According to MACE-MPA-0 (machine-learned potential), the (100) face of tetragonal Bi1 Cu1 O1 Te1 [P4/nmm] (8.0 Å thick) has a surface formation energy of 0.3 J m-2.